Calculated properties

DFT-PBEsol predicts that Sn3C (Pmn21) has a DOS within ~0.2 eV of E_F of 0.411 states/eV per atom. DFT (r2SCAN) predicts that NaO4Tc (#88) (P = 3 GPa) has a m_e* of 2.59 m₀.